HSE06 hybrid DFT gives a neutral Ni-site vacancy (site 2 of 5) in ordered Ni2Ge0.75Si0.25 in Imm2 (36 atoms per supercell) a density of electronic states g(E) within roughly 0.4 eV on either side of the Fermi level of 0.374 states/eV per atom.

r2SCAN meta-GGA gives Sb incorporated on the Te sublattice (site 3 of 3) in Sr2GeTe4 in Ama2 (substitution level 1/16) a ΔE_sub of 1.81 eV.